{"formula": "HfZr2GeO8", "sg": "Amm2", "xc": "PBE", "theoretical E_g (direct) [eV]": 2.473}